With scalar-relativistic PBE0, we obtain for an isolated system of one neutral argon atom and one neutral iodine atom (lowest-energy state found, with respect to the isolated atoms) (remark: not checked against measurements) an interaction energy ΔE_int at 1.2 Å of 86.55 eV, an interaction energy ΔE_int at 1.3 Å of 59.53 eV, an interaction energy ΔE_int at 1.4 Å of 41.15 eV, an interaction energy ΔE_int at 1.5 Å of 28.81 eV, an interaction energy ΔE_int at 1.6 Å of 20.50 eV and an interaction energy ΔE_int at 1.8 Å of 10.62 eV.